Simulation summary

## TiGeO4 (space group C2/m, monoclinic), (110)-oriented surface, 10.5 Å thick layer
MACE-MPA-0 (machine-learned potential) results
E_surf: 0.57 J m-2

## SrGeN2 (space group P21/c, monoclinic), neutral Sr vacancy (V_Sr), simulation box of 32 atoms
ωB97X results
theoretical E_LUMO − E_HOMO: 6.473 eV
total magnetization of the cell: 2 Bohr magnetons
max. atomic spin moment ms: 0.597 Bohr magnetons

## InScS3 (space group Cc, monoclinic), Sb on the S site (Sb_S) (next to 2 In and 1 Sc), substituted fraction x = 1/18
HSE06+D3(BJ) results
theoretical widest gap in the density of states around EF: 0.982 eV
theoretical E_LUMO − E_HOMO: 0.982 eV
total magnetization of the cell: 1 Bohr magnetons
max. atomic spin moment ms: 0.337 Bohr magnetons

## PtRhFeMg (space group F-43m, cubic)
HSE06 results
theoretical bandgap: 0.00 eV

## RhIrY2 (space group Fm-3m, cubic), Pt on the Ir site (Pt_Ir), substituted fraction x = 1/8
r²SCAN results
lattice parameter along the a axis: 6.839 Å
⟨dNN⟩ (dopant site, 8-fold coordination): 2.980 Å
lattice volume change on a per-atom basis: 0.354 %

## GaAgScLa (space group F-43m, cubic), (110)-oriented surface, 5.1 Å thick layer
HISS results
remark: doubtful: the gap is so narrow that the bands may be crossed or inverted
theoretical direct band gap: 0.231 eV

## ordered ScAs0.5Sb0.5 (space group C2/m, monoclinic)
r2SCAN+SOC results
DOS within ~0.4 eV of EF: 0.171 states/eV per atom

## HfSSe (space group P-1, triclinic), P on the S site (P_S), substituted fraction x = 1/12
HSE06+D3(BJ) results
remark: doubtful: it includes the strain energy of another functional's geometry
substitution energy: 3.14 eV